r2SCAN+rVV10 on rev-vdW-DF2 geometries run on bare Pt(111), ordered monolayer of the alkyne C6H10 (R-C≡CH → RCC* + ½ H2, R = butyl), 5 molecules per nm², 1 per cell (remark: not checked against measurements) finished: average reaction energy per adsorbate (uncoated surface and gas as reference, negative = favourable) = -1.78 eV, work function of the surface without the monolayer = 5.84 eV
optB88-vdW on rev-vdW-DF2 geometries run on (111) face of bare nickel, ordered monolayer of the alkyne C10H18 (R-C≡CH → RCC* + ½ H2, R = octyl), 3.85 molecules per nm², 1 per cell (remark: not checked against measurements) finished: average reaction energy per adsorbate (uncoated surface and gas as reference, negative = favourable) = -2.60 eV
r2SCAN+rVV10 on rev-vdW-DF2 geometries run on (10-10) face of bare ruthenium, ordered monolayer of the thiol C8H18S (R-SH → RS* + ½ H2, R = octyl), 4.36 molecules per nm², 1 per cell (remark: not checked against measurements) finished: average reaction energy per adsorbate (uncoated surface and gas as reference, negative = favourable) = -3.14 eV, work function of the surface without the monolayer = 4.84 eV
r2SCAN+rVV10 on rev-vdW-DF2 geometries run on uncoated GaN(10-10) substrate, ordered monolayer of the alcohol C18H38O (R-OH → RO* + H*, R = octadecyl, H* on a surface anion), 4.06 molecules per nm², 2 per cell (remark: not checked against measurements) finished: average reaction energy per adsorbate (uncoated surface and gas as reference, negative = favourable) = -4.12 eV
optB88-vdW on rev-vdW-DF2 geometries run on clean anatase TiO2(101) surface, ordered monolayer of the phosphonic acid C12H24F3O3P (R-PO(OH)2 → RPO3H* + H*, R = 12,12,12-trifluorododecyl, H* on a surface anion), 2.58 molecules per nm², 1 per cell (remark: not checked against measurements) finished: average reaction energy per adsorbate (uncoated surface and gas as reference, negative = favourable) = -3.77 eV
optB88-vdW on rev-vdW-DF2 geometries run on (111) face of bare aluminum, ordered monolayer of the amine C18H39N (R-NH2 → RNH2*, R = octadecyl), 3.63 molecules per nm², 1 per cell (remark: not checked against measurements; a thicker slab binds a little more weakly) finished: average reaction energy per adsorbate (uncoated surface and gas as reference, negative = favourable) = -2.78 eV
rev-vdW-DF2 run on bare AlN(10-10), ordered monolayer of the phosphonic acid C2H7O3P (R-PO(OH)2 → RPO3H* + H*, R = ethyl, H* on a surface anion), 3.24 molecules per nm², 1 per cell (remark: not checked against measurements; protons moved, so the layer isn't quite the equation's product) finished: average reaction energy per adsorbate (uncoated surface and gas as reference, negative = favourable) = -6.70 eV, area-normalised energy of reaction between the uncoated substrate and the vapour (negative when exothermic) = -21.7 eV/nm²
rev-vdW-DF2 run on unmodified WO3(001) in the monoclinic phase, ordered monolayer of the carboxylic acid C7H5F9O2 (R-COOH → RCOO* + H*, R = 1H,1H,2H,2H-perfluorohexyl, H* on a surface anion), 1.84 molecules per nm², 1 per cell (remark: not checked against measurements; protons moved, so the layer isn't quite the equation's product) finished: average reaction energy per adsorbate (uncoated surface and gas as reference, negative = favourable) = -1.67 eV, area-normalised energy of reaction between the uncoated substrate and the vapour (negative when exothermic) = -3.1 eV/nm²
rev-vdW-DF2 run on uncoated MgO(100) substrate, ordered monolayer of the amine C18H39N (R-NH2 → RNH2*, R = octadecyl), 3.25 molecules per nm², 2 per cell (remark: not checked against measurements) finished: average reaction energy per adsorbate (uncoated surface and gas as reference, negative = favourable) = -2.08 eV, area-normalised energy of reaction between the uncoated substrate and the vapour (negative when exothermic) = -6.8 eV/nm²
BEEF-vdW on rev-vdW-DF2 geometries run on bare tetragonal SrTiO3(001), TiO2-ended, ordered monolayer of the phosphonic acid C18H39O3P (R-PO(OH)2 → RPO3H* + H*, R = octadecyl, H* on a surface anion), 3.3 molecules per nm², 1 per cell (remark: not checked against measurements) finished: average reaction energy per adsorbate (uncoated surface and gas as reference, negative = favourable) = -3.87 eV
BEEF-vdW on rev-vdW-DF2 geometries run on bare Cu(100), ordered monolayer of the thiol C7H8S (R-SH → RS* + ½ H2, R = benzyl), 4.51 molecules per nm², 2 per cell (remark: not checked against measurements; without the metal adatoms that real thiolates bind) finished: average reaction energy per adsorbate (uncoated surface and gas as reference, negative = favourable) = -1.23 eV
rev-vdW-DF2 run on (111) face of bare iridium, ordered monolayer of the amine C10H6F17N (R-NH2 → RNH2*, R = 1H,1H,2H,2H-perfluorodecyl), 3.14 molecules per nm², 2 per cell (remark: not checked against measurements; a thicker slab probably binds a little more strongly) finished: average reaction energy per adsorbate (uncoated surface and gas as reference, negative = favourable) = -1.91 eV, area-normalised energy of reaction between the uncoated substrate and the vapour (negative when exothermic) = -6.0 eV/nm²